DFT results

crystal  symmetry  case  method  remark  result  experimental value
delta-WN  P-6m2  Se substituting for N, 1 in 18  r2SCAN+rVV10  -  ΔE$_{sub}$ 4.38 eV  -
ScAgAl  P$\bar{6}$2c  -  rMS-RPBEl  -  DOS near E$_F$ (about ±0.4 eV) 0.455 states/eV per atom  -
Ir$_2$CoAl$_4$  R$\bar{3}$m  -  optB86b-vdW  -  DOS near E$_F$ (about ±0.2 eV) 0.536 states/eV per atom  -
FrCdI3  C2/m  (001) surface, 6.1 Å film  HSE06  -  calculated band gap 4.42 eV  -
CaAu$_3$Sn$_3$  P2$_1$/m  (010) facet, film thickness 9.4 Å  PBEsol  -  work function Φ 4.02 eV  -
SiS2  -  (010) film, about 12 Å thick  HSE06  -  CBM depth below vacuum 3.72 eV  -
L12 NbRu$_3$  Pm$\bar{3}$m  Ta substitutional on Nb, 1 out of 8  HISS  -  DOS near E$_F$ (about ±0.4 eV) 0.796 states/eV per atom  -
Fe$_3$As  Pm$\bar{3}$m  (111) facet, film thickness 8.3 Å  WC  -  DOS near E$_F$ (about ±0.2 eV) 0.949 states/eV per atom; spin polarization ratio near the Fermi energy -5.32 %; maximum local spin moment 2.311 μB  -
Ba$_8$CaSe$_3$Te$_6$  P31m  -  r2SCAN  -  V/N 40.2 Å3/atom  -
ordered SrRhGe$_{0.5}$Si$_{0.5}$  P4mm  neutral Sr vacancy defect (next to 4 Rh and 4 Si), periodic cell with 24 atoms  HSE06  -  DOS near E$_F$ (about ±0.4 eV) 0.446 states/eV per atom  -
MgZnO2  P4/nmm  (100) surface, 4.5 Å film  rigid-ion Morse (force field)  -  surface energy per unit area 2.01 J/m2  -
KLi$_2$As  R$\bar{3}$m  -  PBEsol  -  calculated largest gap near E$_F$ 0.432 eV; calculated energy gap between occupied and unoccupied states 0.432 eV  -
tetragonal hafnia  -  W substitutional on Hf, doped with 25% tungsten  CAM-B3LYP  -  calculated largest gap near E$_F$ 6.079 eV; calculated energy gap between occupied and unoccupied states 6.079 eV; total spin magnetic moment of the cell 2 μB; maximum local spin moment 1.158 μB  HfO2 (phase not stated): band gap = 6.0 eV (gate dielectric)
MoFeIr6  P4/mmm  neutral Mo vacancy, 32-atom cell  r2SCAN+rVV10  not the ground state; doubtful  total spin magnetic moment of the cell 14.72 μB  -
Nb$_5$B$_2$As  Fmmm  -  HSE06  -  DOS near E$_F$ (about ±0.4 eV) 0.219 states/eV per atom  -
T′-lanthanum cuprate  I4/mmm  Ti substitutional on Cu, 1 out of 5  HSE06  -  DOS near E$_F$ (about ±0.4 eV) 0.045 states/eV per atom; spin polarization ratio near the Fermi energy -100 %; total spin magnetic moment of the cell 4 μB; maximum local spin moment 0.599 μB  -
pyrochlore scandium disilicate  Fd$\bar{3}$m  -  PBEsol  doubtful: two programs disagree under PBEsol  193 nm extinction coefficient 1.005  -
Ti$_2$Al  P$\bar{6}$2m  (10$\bar{1}$0) facet, film thickness 17.3 Å  LDA  -  work function Φ 3.44 eV  -
KZnSb  P$\bar{6}$m2  (11$\bar{2}$0) facet, film thickness 6.7 Å  r2SCAN  -  surface energy per unit area 0.48 J/m2  -
ZrIrSn  P$\bar{6}$2c  Cd substitutional on Sn, 1 out of 12  optB88-vdW  doubtful: it includes the strain energy of another functional's geometry  ΔE$_{sub}$ 0.44 eV  -
Sc$_4$ZrN$_4$  I4/m  -  PBEsol  -  DOS near E$_F$ (about ±0.2 eV) 0.304 states/eV per atom; G$_{VRH}$ 126.5 GPa; Young's modulus (Voigt–Reuss–Hill average) 307.1 GPa; stiffness matrix element C11 351.0 GPa; stiffness matrix element C12 77.35 GPa; stiffness matrix element C13 100.1 GPa  -
MnPtAl  P63/mmc  -  PBEsol  -  magnetic moment per atom 1.10 Bohr magnetons per atom  -
V3Cr2Al  P4/mmm  -  HSE06  -  DOS near E$_F$ (about ±0.4 eV) 0.480 states/eV per atom  -
ordered Mg$_{0.25}$Cd$_{0.75}$Te  I$\bar{4}$2m  neutral O interstitial, supercell size: 40 atoms, reference: pure elements  r2SCAN  -  formation enthalpy -0.82 eV  -
Zr3Ti5N8  R-3m  -  PBEsol  -  ΔE$_f$ -1.88 eV/atom  -
Hf$_4$NiPtSi$_6$  Fmm2  -  r2SCAN  -  DOS near E$_F$ (about ±0.4 eV) 0.270 states/eV per atom; enthalpy of mixing ΔH$_{mix}$ from the Fmmm end members Hf$_2$NiSi$_3$ and Hf$_2$PtSi$_3$ 2.787 meV per atom  -
Mo4Ni3  Cmmm  Cr substituting for Mo (15-fold site), 1 in 16  r2SCAN  -  spin polarization ratio near the Fermi energy -0.17 %; total spin magnetic moment of the cell 8.836 μB; maximum local spin moment 3.020 μB  -
Ga$_5$N$_2$As$_2$Sb  R3m  (11$\bar{2}$0) facet, film thickness 7.4 Å  r2SCAN+D3(BJ)  -  surface energy per unit area 0.12 J/m2  -
ZrMo2O8  C2/c  -  GW (G0W0@r2SCAN)  -  calculated band gap 4.66 eV  -
magnesium tantalate  P4$_2$/mnm  Cd substitutional on Ta, 1 out of 8  r2SCAN+D3(BJ)-ATM  -  ΔE$_{sub}$ 12.64 eV  -
ZrAu4  I4/mmm  -  PBEsol  doubtful: a reported test of magnetic order or of stability may not show what is said of it  V/N 17.9 Å3/atom  -
CuRhSiS4  Imma  -  r2SCAN  -  a-axis lattice constant 6.839 Å; unit cell dimension b 6.992 Å; c-axis lattice parameter 9.654 Å  -